DFT results

Q: What does ωB97M-V/SMD//B3LYP-D4 give for the aqueous cleavage of the Ge-O bond of GeH3-OH by acid hydrolysis with H3O⁺ (3 further explicit waters, etchant at 1 mol/L, associative path) (remark: this method missed its lab check; the change with temperature is unreliable)?
A: The free energy of activation ΔG_act (80 °C, max. rise from reactants or any prior minimum) is 43.1 kJ/mol, the log₁₀(k_TST/s⁻¹) per bond (80 °C, [etchant] = 1 M) is 6.5, the free energy of activation ΔG_act (160 °C, max. rise from reactants or any prior minimum) is 55.8 kJ/mol and the log₁₀(k_TST/s⁻¹) per bond (160 °C, [etchant] = 1 M) is 6.2.

Task: estimate the ωB97M-V/SMD//B3LYP-D4 result for the oxidation of the Si–Ge bond in SiH(GeH3)(OH)-GeH3 (a cluster model of SiGe) by aqueous H2O2 in the presence of F⁻ (microsolvated by 3 additional waters, 1 M etchant with its components preassociated, oxidation via a stepwise route) (remark: this method missed its lab check; the change with temperature is unreliable; ωB97M-V's barriers for Ge and SiGe are far above those from measured etch rates).
Answer: free energy of activation ΔG_act (80 °C, max. rise from reactants or any prior minimum) 77.8 kJ/mol and decadic logarithm of the Eyring–Polanyi rate per bond in s⁻¹ at 80 °C with the pre-formed etchant complex at 1 mol dm⁻³ 1.4

Q: What does ωB97M-V/SMD//B3LYP-D4 give for the oxidation of the Si–Ge linkage in the SiGe model compound Si(GeH3)(OH)F–GeH3 with AcOOH in H2O (reactants plus 3 explicit H2O, etchant conc. 1 M, multistep oxidative route) (remark: this method missed its lab check; the change with temperature is unreliable; ωB97M-V's barriers for Ge and SiGe are far above those from measured etch rates)?
A: The free energy of activation ΔG_act (80 °C, max. rise from reactants or any prior minimum) is 77.0 kJ/mol and the log₁₀(k_TST/s⁻¹) per bond (80 °C, [etchant] = 1 M) is 1.5.

Q: What does ωB97M-V/SMD//B3LYP-D4 give for the aqueous cleavage of the Si-Si bond of Si(OH)3-Si(OH)3 (a cluster model of silicon) by HF (3 further explicit waters, etchant at 1 mol/L, associative path) (remark: this method missed its lab check; the change with temperature is unreliable)?
A: The free energy of activation ΔG_act (80 °C, max. rise from reactants or any prior minimum) is 91.3 kJ/mol and the log₁₀(k_TST/s⁻¹) per bond (80 °C, [etchant] = 1 M) is -0.6.

Task: estimate the ωB97M-V/SMD//B3LYP-D4 result for the aqueous oxidation of the Si-Si bond of SiF3-SiH2F (a cluster model of silicon) by HO2⁻ (3 further explicit waters, etchant at 1 mol/L, multistep oxidation) (remark: this method missed its lab check; the change with temperature is unreliable).
Answer: free energy of activation ΔG_act (80 °C, max. rise from reactants or any prior minimum) 48.1 kJ/mol and log₁₀(k_TST/s⁻¹) per bond (80 °C, [etchant] = 1 M) 5.8

Task: estimate the ωB97M-V/SMD//B3LYP-D4 result for HF2⁻-mediated Si-Si bond rupture of SiH2(NH2)-SiH3 in aqueous solution, a cluster model of SRN (silicon-rich nitride) (3 additional explicit H₂O, etchant at 1 mol L⁻¹, associative reaction path) (remark: this method missed its lab check; the change with temperature is unreliable).
Answer: free energy of activation ΔG_act (80 °C, max. rise from reactants or any prior minimum) 50.5 kJ/mol and log₁₀(k_TST/s⁻¹) per bond (80 °C, [etchant] = 1 M) 5.4

Q: What does ωB97M-V/SMD//B3LYP-D4 give for Zr-O bond breaking by H2O2(aq), without O-O scission, in ZrO2 modeled as a Zr(OH)F2-OZr(OH)3 cluster (with 3 extra explicit water molecules and 1 M etchant, route where the new group first attaches to the metal) (remark: this method missed its lab check; the change with temperature is unreliable; the metal has fewer neighbors than in many solids, so may react far more easily than its film; the metal may hold too few waters; ωB97M-V's barriers on metals are below measured ones; forms with a further bridge, which can be much lower, were left out)?
A: The free energy of activation ΔG_act (80 °C, max. rise from reactants or any prior minimum) is 67.4 kJ/mol and the log₁₀(k_TST/s⁻¹) per bond (80 °C, [etchant] = 1 M) is 2.9.

Q: What does ωB97M-V/SMD//B3LYP-D4 give for the solution-phase oxidation by ClO⁻ of the Si–Si linkage in Si(SiH3)(OH)2–SiH3 (a cluster mimicking silicon, with water as solvent) (3 additional explicit water molecules, 1 M etchant, single-step oxidation) (remark: this method missed its lab check; the change with temperature is unreliable; only the oxidant's O transfer was searched, and its Cl transfer may be much faster)?
A: The free energy of activation ΔG_act (80 °C, max. rise from reactants or any prior minimum) is 50.7 kJ/mol and the log₁₀(k_TST/s⁻¹) per bond (80 °C, [etchant] = 1 M) is 5.4.

Q: What does ωB97M-V/SMD//B3LYP-D4 give for the breaking of the Sn-O bond in a cluster model of SnO2, Sn(OH)F2-OSn(OH)3, on reaction with OH⁻ in the aqueous phase (hydrolysis in 1 M etchant with 3 extra explicit solvent waters) (remark: this method missed its lab check; the change with temperature is unreliable; the metal has fewer neighbors than in many solids, so may react far more easily than its film; the metal may hold too few waters; ωB97M-V's barriers on metals are below measured ones; forms with a further bridge, which can be much lower, were left out)?
A: The free energy of activation ΔG_act (80 °C, max. rise from reactants or any prior minimum) is 53.9 kJ/mol and the log₁₀(k_TST/s⁻¹) per bond (80 °C, [etchant] = 1 M) is 4.9.

Task: estimate the ωB97M-V/SMD//B3LYP-D4 result for Sn–N bond scission in Sn(OH)3-NHSn(OH)3 (oxidized Sn nitride surface cluster) by aqueous H2O2 with retention of the O–O bond (with 3 extra explicit water molecules and 1 M etchant, route where the new group first attaches to the metal) (remark: this method missed its lab check; the change with temperature is unreliable; the metal has fewer neighbors than in many solids, so may react far more easily than its film; the metal may hold too few waters; ωB97M-V's barriers on metals are below measured ones; forms with a further bridge, which can be much lower, were left out).
Answer: free energy of activation ΔG_act (80 °C, max. rise from reactants or any prior minimum) 59.2 kJ/mol and log₁₀(k_TST/s⁻¹) per bond (80 °C, [etchant] = 1 M) 4.1

Task: estimate the ωB97M-V/SMD//B3LYP-D4 result for the attack of aqueous OH⁻ on the SiGe cluster model Si(OH)3-Si(GeH3)3 with cleavage of the Si–Si bond (3 additional explicit H₂O, etchant at 1 mol L⁻¹, associative reaction path) (remark: this method missed its lab check; the change with temperature is unreliable).
Answer: free energy of activation ΔG_act (80 °C, max. rise from reactants or any prior minimum) 55.1 kJ/mol and log₁₀(k_TST/s⁻¹) per bond (80 °C, [etchant] = 1 M) 4.7

Q: What does ωB97M-V/SMD//B3LYP-D4 give for H2PO4⁻ attack on cluster-modeled low-k organosilicate (Si(CH3)(OH)2-OSi(OH)3) in water with Si-O bond rupture (3 additional explicit H₂O, etchant at 1 mol L⁻¹, associative reaction path) (remark: this method missed its lab check; the change with temperature is unreliable)?
A: The free energy of activation ΔG_act (80 °C, max. rise from reactants or any prior minimum) is 82.6 kJ/mol, the log₁₀(k_TST/s⁻¹) per bond (80 °C, [etchant] = 1 M) is 0.6, the free energy of activation ΔG_act (160 °C, max. rise from reactants or any prior minimum) is 100.9 kJ/mol and the log₁₀(k_TST/s⁻¹) per bond (160 °C, [etchant] = 1 M) is 0.8.

Task: estimate the ωB97M-V/SMD//B3LYP-D4 result for the aqueous cleavage of the Si-O bond of Si(OH)3-OH by acid hydrolysis with H3O⁺ (4 further explicit waters, etchant at 1 mol/L, associative path) (remark: this method missed its lab check; the change with temperature is unreliable; probably too high, as the hydronium must stay beside the bond).
Answer: free energy of activation ΔG_act (80 °C, max. rise from reactants or any prior minimum) 80.6 kJ/mol, log₁₀(k_TST/s⁻¹) per bond (80 °C, [etchant] = 1 M) 0.9, free energy of activation ΔG_act (160 °C, max. rise from reactants or any prior minimum) 97.5 kJ/mol and log₁₀(k_TST/s⁻¹) per bond (160 °C, [etchant] = 1 M) 1.2

Task: estimate the ωB97M-V/SMD//B3LYP-D4 result for the aqueous cleavage of the Si-O bond of SiF-O at a corner of the cube Si8O12, whose other corners bear H (a cluster model of SiO2) by acid hydrolysis with H3O⁺ (3 further explicit waters, etchant at 1 mol/L, associative path) (remark: this method missed its lab check; the change with temperature is unreliable; probably too high, as the hydronium must stay beside the bond).
Answer: free energy of activation ΔG_act (80 °C, max. rise from reactants or any prior minimum) 119.1 kJ/mol, log₁₀(k_TST/s⁻¹) per bond (80 °C, [etchant] = 1 M) -4.7, free energy of activation ΔG_act (160 °C, max. rise from reactants or any prior minimum) 136.3 kJ/mol and log₁₀(k_TST/s⁻¹) per bond (160 °C, [etchant] = 1 M) -3.5

Task: estimate the ωB97M-V/SMD//B3LYP-D4 result for the aqueous cleavage of the Si-N bond of SiCl(OH)2-NHSiH3 (a cluster model of nitride with leftover Cl) by OH⁻ with N(CH3)4⁺ (3 further explicit waters, etchant at 1 mol/L, its parts already together, associative path) (remark: this method missed its lab check; the change with temperature is unreliable; ωB97M-V's Si-N barriers are far below those from measured etch rates).
Answer: free energy of activation ΔG_act (80 °C, max. rise from reactants or any prior minimum) 73.5 kJ/mol and decadic logarithm of the Eyring–Polanyi rate per bond in s⁻¹ at 80 °C with the pre-formed etchant complex at 1 mol dm⁻³ 2.0

Q: What does ωB97M-V/SMD//B3LYP-D4 give for the aqueous cleavage of the Si-N bond of SiCl(OH)2-NHSiH3 (a cluster model of nitride with leftover Cl) by HF with H3PO4 (3 further explicit waters, etchant at 1 mol/L, its parts already together, associative path) (remark: this method missed its lab check; the change with temperature is unreliable; ωB97M-V's Si-N barriers are far below those from measured etch rates)?
A: The free energy of activation ΔG_act (80 °C, max. rise from reactants or any prior minimum) is 58.7 kJ/mol, the decadic logarithm of the Eyring–Polanyi rate per bond in s⁻¹ at 80 °C with the pre-formed etchant complex at 1 mol dm⁻³ is 4.2, the free energy of activation ΔG_act (160 °C, max. rise from reactants or any prior minimum) is 75.0 kJ/mol and the decadic logarithm of the Eyring–Polanyi rate per bond in s⁻¹ at 160 °C with the pre-formed etchant complex at 1 mol dm⁻³ is 3.9.